r2SCAN run on MgHg3Te4 (P-43m), (100) surface finished: surface energy σ = 0.1 J/m2
r2SCAN+rVV10 run on NiAs-type IrSb finished: volume = 19 Å³/atom
r2SCAN+U run on LiTi(HAsO4)(AsO4) (Pc) finished: ρ = 3.66 g/cm^3, energy relative to competing phases = 20 meV atom⁻¹
a fit to the RPA's screening (on r2SCAN's bands) run on Mg3ZnS4 (Pmn2_1) finished: inverse range of the dielectric screening = 1.21 Å⁻¹
r2SCAN with independent particles and HSE06's gap run on Ca2TaMoO6 (P2_1/c) finished: spread in the absorption edge across light polarizations = 0.23 eV, IPA optical dielectric constant = 5.10, maximum theoretical power conversion efficiency (PCE) of a solar absorber layer 30 nm thick = 2.71 %, abs. coeff. (589 nm) = 0.00 per μm
ensemble Monte Carlo (on r2SCAN's valleys corrected by HSE06) run on Ca2ZnP2 (Cmc2_1) finished: percentage fall in electron velocity from its maximum on doubling the field = 24 %, peak electron drift velocity = 1.92 10⁷ cm/s, field strength at which the electron drift velocity rises to 90% of its maximum = 54 kV/cm, Monte Carlo electron mobility along the field = 560 cm² V⁻¹ s⁻¹, field strength at which the electron drift velocity vd peaks = 81 kV/cm, mean electron energy ⟨E⟩ (F = 100 kV/cm) = 0.261 eV
r2SCAN run on GdCo3Si2 (Imma) finished: modulus of rigidity = 114 GPa, Young's modulus E = 283 GPa
r2SCAN run on Os2TaAl (Fm-3m) finished: ρ = 16.49 g/cm^3, energy relative to competing phases = -185 meV atom⁻¹, energy of cohesion = 7.60 eV atom⁻¹, total density of states (TDOS) at EF = 0.03 per eV per atom
r2SCAN run on CoInF6 (R-3) finished: ρ = 4.56 g/cm^3, energy relative to competing phases = 14 meV atom⁻¹, energy of cohesion = 4.02 eV atom⁻¹
Boltzmann equation in PET-OMat, on a structure that the potential relaxed and DFT didn't run on Mg2Al3CrS8 (R-3m), temperature: 300 finished: phonon ⟨Γ/ω⟩ at 300 K (MLIP, BTE) = 1.22 %, relative coherence contribution to the lattice thermal conductivity at 300 K (BTE, machine-learned potential) = 5.04 %, τ_4ph⁻¹/τ_tot⁻¹ for heat-carrying phonons at T = 300 K (machine-learned potential, Boltzmann equation) = 4.5 %, κ-weighted median phonon MFP (MLIP, BTE, 300 K) = 66.9 nm
Boltzmann equation in r2SCAN run on SrPd3O6 (Cmmm) (remark: without scattering by electrons) finished: anisotropy factor κ_lat(max)/κ_lat(min) at T = 300 K from the BTE with the r2SCAN meta-GGA = 1.10, lattice thermal conductivity along the least conductive direction at 300 K (r2SCAN) = 33.5 W/m·K, r2SCAN BTE lattice thermal conductivity at 300 K, averaged over x, y and z = 35.38 W/m·K
r2SCAN run on HfTiN (Cmmm), (130) surface finished: work function φ = 4.0 eV
r2SCAN run on Mg2ZrSn (P4/mmm) finished: volume = 21 Å³/atom
r2SCAN run on NaLaSiO4 (Pnma) finished: ρ = 4.52 g/cm^3, energy relative to competing phases = 7 meV atom⁻¹, energy of cohesion = 6.17 eV atom⁻¹
HSE06 run on HfMoN2 (P-6m2) finished: volume = 11 Å³/atom
r2SCAN run on VCo4Zn3 (P4/mmm) finished: bulk modulus = 155 GPa